1. β-Si3N4(10-10) with 4.5 NH2 and 4.5 NH per nm², in which Cl has replaced 3.0 NH2 per nm², 1.32 nm^2 surface supercell: r2SCAN+rVV10 (remark: from a provisional projection) mean ICOHP in the starting surface of the silicon–nitrogen back bonds that remain intact, surface Si subsequently bonded to 1 added Cl -8.15 eV, ICOHP_avg,after of retained Si–N back bonds for surface Si coordinated by 1 added Cl -8.19 eV